tetragonal IrCuAl6 [P4/mmm, tetragonal]; MACE-MPA-0 (machine-learned potential); bulk modulus B 128 GPa
tetragonal ordered Cs0.5Rb1.5Se [P-4m2, tetragonal]; r²SCAN+D3(BJ); average volume per atom 44 Å3/atom
orthorhombic Pb2ZnSSe2 [Imm2, orthorhombic]; HISS+SOC; CBM effective mass 0.34 m_0
rhombohedral NaTaN2 [R-3m, rhombohedral]; DFT-LDA; computed E_gap 1.2 eV
trigonal K4SeSO6 [P3m1, trigonal], (0001) in-plane biaxial strain of -1%; PET-MAD-S 1.6 (machine-learned potential); average volume per atom 18 Å3/atom
Sc6NiRu2Ir3 [C2/m]; r²SCAN+rVV10; average volume per atom 16 Å3/atom
Y3TeS2 [P-3m1]; r²SCAN+SOC; near-Fermi-level density of states (DOS, window half-width ≈ 0.2 eV) 0.512 states/eV per atom
MgZn2In2O6 [R3m]; HSE06 hybrid DFT; computed E_gap 2.2 eV
orthorhombic SrCaTi2O6 [Imm2, orthorhombic]; HISS (remark: doubtful: it includes the strain energy of another functional's geometry); enthalpy of mixing ΔH_mix from the Imma end members CaTiO3 and SrTiO3 10.53 meV atom⁻¹
CrCu3Te4 [P-43m]; MS-B86bl; average volume per atom 26 Å3/atom
Zn3Hg3Se2S4 [Cm]; r²SCAN+SOC; CBM effective mass 0.09 m_0
monoclinic ordered Hf0.5Ti0.5Se2 [P2/m, monoclinic], (100) in-plane biaxial strain of +2%; HSEsol; computed direct gap E_g,dir 0.651 eV
orthorhombic KNaAu2Te2 [Amm2, orthorhombic], lattice parameters set to KNaAu2Se2 values; r2SCAN meta-GGA; one-third of the trace of the high-frequency dielectric tensor 6.632; mean long-wavelength refractive index 2.575
monoclinic Mg6Hf2ZrIn3 [C2/m, monoclinic], at a pressure of 8 GPa; SCAN+rVV10; near-Fermi-level density of states (DOS, window half-width ≈ 0.4 eV) 0.401 states/eV per atom
Al3BP3As [Pmm2]; r2SCAN meta-GGA; a 3.711 Å; unit-cell edge length b 7.521 Å; c-axis length 5.342 Å; ρ 2.892 g/cm³; average nearest-neighbor distance ⟨d_NN⟩ 2.211 Å
hexagonal Ti6TaSiC4 [P-6m2, hexagonal]; HSE12s; computed E_gap 0.0 eV